Calculated properties

Calculations on a dilute Ta solute in HfZr2N (space group Cmc21) with r²SCAN yield a heat of solution of Ta of 0.46 eV, a heat of solution of Ta at saturation of 0.46 eV and a change of volume by one atom of Ta of -3.7 Å³.
Calculations on Ta in dilute solid solution in ordered Hf0.25Zr0.75N (space group R-3m) with r²SCAN yield a heat of solution of Ta of -1.00 eV, a heat of solution of Ta at saturation of 0.53 eV and a change of volume by one atom of Ta of -2.3 Å³.
With PBEsol, we obtain for a dilute Ta solute in W8Cr (space group I4/mmm) a heat of solution of Ta of -0.62 eV, a heat of solution of Ta at saturation of -0.19 eV and a change of volume by one atom of Ta of 5.7 Å³.